Compound & Symmetry & Case & Theory & Result \\
\hline
lithium arsenate & Pmn21 & - & DFT-HSE06 & calculated least direct gap 6.60 eV; calculated band gap with spin-orbit coupling 6.47 eV \\
Ni2Co7 & P-31m & Rh at infinite dilution & DFT-r2SCAN & heat of solution of Rh -0.03 eV; heat of solution of Rh at saturation 0.04 eV; change of volume by one atom of Rh 4.5 Å³ \\
magnesium cyanamide & R-3m & - & HSEsol & calculated least direct gap 5.75 eV; density 2.50 g/cm³; energy above competing phases -284 meV/atom \\
Sr3Sc2O6 & R-3c & (11-20) surface & r²SCAN+rVV10 & semilocal ionisation energy 3.96 eV; semilocal electron affinity -0.08 eV \\